Calculated properties

DFT-PBEsol run on C [Fd-3m], under a constant hydrostatic pressure of 4 GPa, in tension along [100], other stresses relaxed, stress and strain counted from the hydrostatic state finished: true stress at 1% tensile strain = 10.5 GPa, true stress at 2.5% tensile strain = 25.9 GPa, true stress at 5% tensile strain = 50.8 GPa, true stress at 7.5% tensile strain = 74.4 GPa, true stress at 10% tensile strain = 96.6 GPa, true stress at 12.5% tensile strain = 117.3 GPa